Computed values

Q: What does r²SCAN+rVV10 on rescaled r²SCAN geometries give for He_i diffusion in vanadium disilicide (VSi2) (P6_222) (remark: not checked against measurements; reaching this path from the most stable site may cost more)?
A: The activation energy for migration along [001] neglecting zero-point energy is 0.12 eV and the migration energy Em along [001] including r2SCAN ZPE is 0.09 eV.

Task: estimate the PBEsol on rescaled r²SCAN geometries result for Ar_i diffusion in tantalum nitride (TaN) (P-6m2) (stable configuration: substitutional Ar on the N sublattice plus the ejected N atom) (remark: not checked against measurements; the small cell strains the interstitial, raising its energy; a lower, broken-up form of the interstitial isn't counted; the small cell strains the saddle, raising its energy; a lower path may have been missed; reaching this path from the most stable site may cost more).
Answer: activation energy for migration along [001] neglecting zero-point energy 2.17 eV and migration energy Em along [001] including r2SCAN ZPE 2.16 eV